Formula & Symmetry & System & Theory & Result \\
\hline
BaCa₆ & R-3 & (11-20) surface plane, 8.2 Å film & r²SCAN & density of states within about 0.2 eV of the Fermi level 1.430 states/eV per atom \\
Hf₃TiVN₅ & R3m & neutral vanadium vacancy (Vac_V), 40-atom cell & GGA-PBEsol & density of states within about 0.4 eV of the Fermi level 0.389 states/eV per atom \\
NbMo₈ & I4/mmm & - & HSE & density of states within about 0.4 eV of the Fermi level 0.414 states/eV per atom \\
Pb4SnSe5 & C2/m & (110) surface, 8.1 Å film & GGA-PBEsol & theoretical band gap 0.85 eV \\